* threefold-coordinated C atom (Si_3≡C•) near the interface of SiO2 on polar 4H-SiC faces, 0.8 Å into the 4H-SiC from interface 2, the C face, (000-1), of 4H-SiC against SiO2, total charge 0, reaction: among the atoms of C• + HCl, a step that breaks Cl-H and forms Si-Cl and O-H: HSE06 + transition-state theory with a kT/h prefactor (remark: one path at one site in one model; a more direct path may be much lower; not checked against measurements) log₁₀ of the forward reaction rate (s⁻¹) including zero-point energy at 125 °C -6.7, log₁₀ of the forward reaction rate (s⁻¹) including zero-point energy at 400 °C 1.5, base-10 logarithm of the reverse rate constant (s⁻¹) including zero-point energy at 125 °C 10.6, base-10 logarithm of the reverse rate constant (s⁻¹) including zero-point energy at 400 °C 11.8